Calculated properties

SmOF (Pnma, No. 62) / DFT-r2SCAN / field gradient Vzz (O): -0.74 ×10²¹ V/m² / field gradient's asymmetry (O): 0.89 / quadrupole coupling size (O): 0.456 MHz / highest NQR line (O): 0.123 MHz / field gradient Vzz (F): -1.36 ×10²¹ V/m² / field gradient's asymmetry (F): 0.42
AgZn4Ga3 (C2/m) / DFT-r2SCAN / elastic constant (C46): -0.5 GPa